{"compound": "gas-phase reaction GaCl2(NHiPr) → GaCl2(NH2) + propene", "method": "transition-state theory on ωB97M-V//PBE0-D3(BJ)", "remark": "not checked against measurements; the program warned about an electronic state", "base-10 logarithm of the high-pressure limiting rate constant (in s⁻¹) at 200 °C": -23.0, "base-10 logarithm of the high-pressure limiting rate constant (in s⁻¹) at 300 °C": -16.6, "base-10 logarithm of the high-pressure limiting rate constant (in s⁻¹) at 400 °C": -12.1}